Computed values

the gas-phase reaction GeH3(tBu) → GeH4 + Me2C=CH2 was studied in CCSD(T)//PBE0-D3(BJ) (remark: not checked against measurements), where its ΔrH(298 K) equals 91.1 kJ mol⁻¹.
Within r2SCAN-D4//ωB97X-D3(BJ), the bimolecular gas-phase abstraction step H + Zn(C2H5)2 → Zn(CH3CH)(C2H5) + H2 is found to have a reaction enthalpy ΔHr (298 K) of -52.4 kJ mol⁻¹.
Within ωB97M-V//PBE0-D3(BJ), the gas-phase reaction Ta(NEtMe)5 + H2S → Ta(NEtMe)4(SH) + HNEtMe (remark: not checked against measurements) is found to have a ΔrH(298 K) of -33.5 kJ mol⁻¹, a Gibbs free energy change of the reaction at 298 K and 1 bar of -47 kJ mol⁻¹, a Gibbs free energy change of the reaction at 500 K and 1 bar of -56 kJ mol⁻¹ and a Gibbs free energy change of the reaction at 700 K and 1 bar of -64 kJ mol⁻¹.
Within CCSD(T)//PBE0-D3(BJ), the gas-phase reaction BiEt3 + H2O → BiEt2(OH) + C2H6 (remark: not checked against measurements) is found to have a ΔrH(298 K) of -29.8 kJ mol⁻¹.
the gas-phase abstraction Ru(cymene)(tmm) + H → Ru(cyclo[C(C(CH3)2)CHCHC(CH3)CHCH])(tmm) + H2 (cymene: p-cymene, tmm: trimethylenemethane) was studied in ωB97M-V//ωB97X-D3(BJ) (remark: this method missed its lab check on transition metals' reaction enthalpies), where its reaction enthalpy ΔHr (298 K) equals -62.0 kJ mol⁻¹, its ΔrG(100 °C, 1 bar) equals -70.0 kJ mol⁻¹, its ΔrG(200 °C, 1 bar) equals -72.2 kJ mol⁻¹, its ΔrG(300 °C, 1 bar) equals -74.4 kJ mol⁻¹ and its ΔrG(400 °C, 1 bar) equals -76.7 kJ mol⁻¹.
Within PBE0-D3(BJ), the gas-phase reaction CrO2Cl2 + HF → CrO2FCl + HCl (remark: not checked against measurements) is found to have a ΔrH(298 K) of 10.9 kJ mol⁻¹ and a reaction entropy at 298 K and 1 bar of 7 J/(mol K).
the gas-phase reaction HN(CH3)2 + Si(NH2)4 → NH3 + Si(NH2)3(N(CH3)2) (second reactant: a molecular model of an amino group; surface modeled: silicon nitride) was studied in ωB97M-V//ωB97X-D3(BJ) (remark: not checked against measurements), where its reaction enthalpy ΔHr (298 K) equals 1.8 kJ mol⁻¹, its ΔrG(100 °C, 1 bar) equals 5.6 kJ mol⁻¹, its ΔrG(200 °C, 1 bar) equals 7.1 kJ mol⁻¹, its ΔrG(300 °C, 1 bar) equals 8.7 kJ mol⁻¹ and its ΔrG(400 °C, 1 bar) equals 10.4 kJ mol⁻¹.
the gas-phase reaction CoCp(C2H4)2 + NH3 → Co(NH2)(C2H4)2 + CpH was studied in PBE0-D3(BJ) (remark: not checked against measurements), where its ΔrH(298 K) equals 113.2 kJ mol⁻¹ and its reaction entropy at 298 K and 1 bar equals 63 J/(mol K).
the gas-phase reaction Ge(NMe2)4 + NH3 → Ge(NH2)(NMe2)3 + HNMe2 was studied in ωB97M(2)//PBE0-D3(BJ) (remark: not checked against measurements), where its ΔrH(298 K) equals 5.1 kJ mol⁻¹.
Within r2SCAN-D4//ωB97X-D3(BJ), the gas-phase ligand exchange Al(CH3CH(CH3)O)(CH3)2 + AlCl3 → Al(CH3)2Cl + Al(CH3CH(CH3)O)Cl2 (remark: not checked against measurements) is found to have a reaction enthalpy ΔHr (298 K) of -15.3 kJ mol⁻¹.
Within PBE0-D3(BJ), the gas-phase reaction SiCl3OCH(CH2N(CH3)2)(CH3) → CH3N(CH2)CH3 + SiCl3OCHCH3 (remark: not checked against measurements) is found to have a heat of reaction, ΔH, at 298 K of 322.8 kJ mol⁻¹ and a reaction entropy at 298 K and 1 bar of 232 J/(mol K).
the gas-phase ligand exchange Cu(dmap)2 + Si2H6 → CuH(dmap) + CH3N(CH3)CH2CH(CH3)OSiH2SiH3 (dmap: 1-dimethylamino-2-propoxide) was studied in PBE0-D3(BJ)//ωB97X-D3(BJ) (remark: not checked against measurements), where its reaction enthalpy ΔHr (298 K) equals 54.5 kJ mol⁻¹.